orthorhombic Zn2Ga [Cmcm] by r²SCAN => enthalpy of formation 0.1 eV atom⁻¹
triclinic C10H9N3O2 [P-1] by r2SCAN+rVV10 shifted to the HSE06 gap => calculated energy difference ΔE (absorption onset minus band gap) 0.02 eV, threshold energy for direct absorption of 10 per micrometer 3.20 eV, coefficient of direct absorption for 589 nm light 0.00 per μm, ideal PCE at 0.5 μm absorber thickness (direct transitions only) 8.0 %
Nb2MoFe [P4/mmm] by r²SCAN => elastic constant C11 321 GPa, elastic constant C12 122 GPa, elastic constant C13 122 GPa, elastic constant C33 328 GPa, elastic constant C44 47.2 GPa, elastic constant C66 43.3 GPa
rhombohedral LiY4BiS8 [R3m] by r2SCAN+rVV10 => Li–S nearest-neighbor distance 2.52 Å, Y–S nearest-neighbor distance 2.60 Å, Bi–S nearest-neighbor distance 2.71 Å
trigonal TiTa3Ge2C2 [P3m1] by r²SCAN => compression modulus 206 GPa
Y2Rh12Sb7 [P-3] by r²SCAN => Rh–Sb nearest-neighbor distance 2.55 Å, Y–Sb nearest-neighbor distance 3.24 Å
tetragonal La2Au4InSn3 [P-4m2] by r²SCAN => ρ × λ (worst axis) 30.6 ×10⁻¹⁶ Ω m²
rhombohedral Ba2LaUO6 [R-3] by r2SCAN+U => me* in the ab plane 3.1 m₀, electron effective mass along c 3.5 m₀